| crystal | case | theory | remark | surface stress fxx (x along the 7.16 Å cell edge, tensile > 0) [N/m] | surface stress perpendicular to the 7.16 Å cell edge (tensile positive) [N/m] | magnitude of the surface stress fxy (x along the 7.16 Å cell edge) [N/m] |
|---|---|---|---|---|---|---|
| freestanding (101)-oriented tetragonal Hf0.5Zr0.5O2 (P42/nmc) thin film with a thickness of 5 cation layers | top and bottom each with 2 NH instead of O per 45 Å² cell, alternating atomic layers of Hf and Zr, (hkl) in the 3.6 × 3.6 × 5.2 Å setting | r2SCAN+rVV10 | not checked against measurements | 5.48 | 4.93 | 0.01 |